First-principles data

## BaSr3Co4O12 (space group P1, no. 1)
r2SCAN+U results
elastic modulus c11: 244 GPa
elastic modulus c12: 21.5 GPa
elastic modulus c13: 40.7 GPa
elastic modulus c22: 157 GPa
elastic modulus c23: 58.5 GPa
elastic modulus c33: 157 GPa

## cubic platinum dibismuthide
r2SCAN+rVV10 results
ω_p: 3.35 eV
root-mean-square Fermi velocity: 6.38 ×10⁵ m/s
interconnect figure of merit ρλ: 29.9 ×10⁻¹⁶ Ω m²